At the detailed balance with unit sticking on rev-vdW-DF2 level, HCHO adsorbed on N/Ti-terminated TiN(100) (remark: this method missed its lab check on binding energies) shows a log10 of the desorption rate constant in s⁻¹ (200 °C) of 4.2, a log10 of the desorption rate constant in s⁻¹ (300 °C) of 6.4 and a log10 of the desorption rate constant in s⁻¹ (400 °C) of 7.9. At the detailed balance with unit sticking on rev-vdW-DF2 level, Al(CH3)2Cl adsorbate on the aluminum-terminated (001) face of θ-CuAl2 (remark: this method missed its lab check on binding energies) shows a log10 of the desorption rate constant in s⁻¹ (200 °C) of 3.7, a log10 of the desorption rate constant in s⁻¹ (300 °C) of 6.0 and a log10 of the desorption rate constant in s⁻¹ (400 °C) of 7.6. According to detailed balance with unit sticking on optB88-vdW//rev-vdW-DF2, CH3C(CH3)NH on the (321) surface of molybdenum (remark: the same calculation in rev-vdW-DF2 missed its lab check on binding energies) has a log10 of the desorption rate constant in s⁻¹ (200 °C) of -6.9, a log10 of the desorption rate constant in s⁻¹ (300 °C) of -2.6 and a log10 of the desorption rate constant in s⁻¹ (400 °C) of 0.3. At the detailed balance with unit sticking on r²SCAN+rVV10//rev-vdW-DF2 level, Ru(acac)3/Ru(10-11) (acac: acetylacetonate) (remark: the same calculation in rev-vdW-DF2 missed its lab check on binding energies; close to its periodic image, so may depend on the cell's size) shows a log10 of the desorption rate constant in s⁻¹ (200 °C) of -45.9, a log10 of the desorption rate constant in s⁻¹ (300 °C) of -33.6 and a log10 of the desorption rate constant in s⁻¹ (400 °C) of -25.0. According to detailed balance with unit sticking on optB88-vdW//rev-vdW-DF2, O2 on Si-terminated h-MoSi2(10-11) (remark: the same calculation in rev-vdW-DF2 missed its lab check on binding energies) has a log10 of the desorption rate constant in s⁻¹ (200 °C) of -14.1, a log10 of the desorption rate constant in s⁻¹ (300 °C) of -8.8 and a log10 of the desorption rate constant in s⁻¹ (400 °C) of -5.1. At the detailed balance with unit sticking on r²SCAN+rVV10//rev-vdW-DF2 level, CH2CHNH2 on the Ni/Si-terminated NiSi(010) surface (b < a < c setting) (remark: the same calculation in rev-vdW-DF2 missed its lab check on binding energies) shows a log10 of the desorption rate constant in s⁻¹ (200 °C) of -10.1, a log10 of the desorption rate constant in s⁻¹ (300 °C) of -5.0 and a log10 of the desorption rate constant in s⁻¹ (400 °C) of -1.5. According to detailed balance with unit sticking on optB88-vdW//rev-vdW-DF2, Al(C2H5)2Cp adsorbed on Al/Ni-terminated NiAl(110) (remark: the same calculation in rev-vdW-DF2 missed its lab check on binding energies; some starts fell apart, so it may be short-lived) has a log10 of the desorption rate constant in s⁻¹ (200 °C) of 6.6, a log10 of the desorption rate constant in s⁻¹ (300 °C) of 8.8 and a log10 of the desorption rate constant in s⁻¹ (400 °C) of 10.3. According to detailed balance with unit sticking on optB88-vdW//rev-vdW-DF2, HMe-amd adsorbed on Si-terminated IrSi(011) (axes b < a < c) (HMe-amd: N,N'-dimethylacetamidine) (remark: the same calculation in rev-vdW-DF2 missed its lab check on binding energies) has a log10 of the desorption rate constant in s⁻¹ (200 °C) of -4.8, a log10 of the desorption rate constant in s⁻¹ (300 °C) of -0.9 and a log10 of the desorption rate constant in s⁻¹ (400 °C) of 1.8. At the detailed balance with unit sticking on r²SCAN+rVV10//rev-vdW-DF2 level, AlH2(CH3CH(CH3)O) adsorbed on Al-terminated γ-TiAl(110) (remark: the same calculation in rev-vdW-DF2 missed its lab check on binding energies; some starts fell apart, so it may be short-lived; the slab's lower magnetic state isn't used) shows a log10 of the desorption rate constant in s⁻¹ (200 °C) of -9.3, a log10 of the desorption rate constant in s⁻¹ (300 °C) of -4.5 and a log10 of the desorption rate constant in s⁻¹ (400 °C) of -1.2. At the detailed balance with unit sticking on optB88-vdW//rev-vdW-DF2 level, CH3C(CH3)O adsorbed on Si-terminated C49-TiSi2(021) (axes a < c < b) (remark: the same calculation in rev-vdW-DF2 missed its lab check on binding energies; the surface itself rearranges) shows a log10 of the desorption rate constant in s⁻¹ (200 °C) of 2.7, a log10 of the desorption rate constant in s⁻¹ (300 °C) of 5.5 and a log10 of the desorption rate constant in s⁻¹ (400 °C) of 7.4. At the detailed balance with unit sticking on optB88-vdW//rev-vdW-DF2 level, Al(N(CH3)2)2(acac)* on Al–Co-terminated CoAl(110) (acac: acetylacetonate) (remark: the same calculation in rev-vdW-DF2 missed its lab check on binding energies) shows a log10 of the desorption rate constant in s⁻¹ (200 °C) of -4.8, a log10 of the desorption rate constant in s⁻¹ (300 °C) of 0.0 and a log10 of the desorption rate constant in s⁻¹ (400 °C) of 3.3. According to detailed balance with unit sticking on optB88-vdW//rev-vdW-DF2, AlClF2 adsorbed on Al/Rh-terminated RhAl(110) (remark: the same calculation in rev-vdW-DF2 missed its lab check on binding energies; some starts fell apart, so it may be short-lived) has a log10 of the desorption rate constant in s⁻¹ (200 °C) of -4.0, a log10 of the desorption rate constant in s⁻¹ (300 °C) of -0.4 and a log10 of the desorption rate constant in s⁻¹ (400 °C) of 2.1. At the detailed balance with unit sticking on rev-vdW-DF2 level, CH3 adsorbed on W(110) (remark: this method missed its lab check on binding energies) shows a log10 of the desorption rate constant in s⁻¹ (200 °C) of -11.5, a log10 of the desorption rate constant in s⁻¹ (300 °C) of -6.5 and a log10 of the desorption rate constant in s⁻¹ (400 °C) of -3.1. According to detailed balance with unit sticking on optB88-vdW//rev-vdW-DF2, HBr/TiSi(210) (Si termination, lattice parameters b < c < a) (remark: the same calculation in rev-vdW-DF2 missed its lab check on binding energies) has a log10 of the desorption rate constant in s⁻¹ (200 °C) of 9.2, a log10 of the desorption rate constant in s⁻¹ (300 °C) of 10.1 and a log10 of the desorption rate constant in s⁻¹ (400 °C) of 10.7. At the detailed balance with unit sticking on rev-vdW-DF2 level, SiH3I adsorbed on Si/Ti-terminated Ti5Si3(0001) (remark: this method missed its lab check on binding energies; the program warned about an electronic state; an adsorbate has partly split) shows a log10 of the desorption rate constant in s⁻¹ (200 °C) of -13.3, a log10 of the desorption rate constant in s⁻¹ (300 °C) of -8.1 and a log10 of the desorption rate constant in s⁻¹ (400 °C) of -4.4. At the detailed balance with unit sticking on rev-vdW-DF2 level, CH3CHCH2* on Si-terminated t-WSi2(112) (remark: this method missed its lab check on binding energies) shows a log10 of the desorption rate constant in s⁻¹ (200 °C) of 4.4, a log10 of the desorption rate constant in s⁻¹ (300 °C) of 6.7 and a log10 of the desorption rate constant in s⁻¹ (400 °C) of 8.3.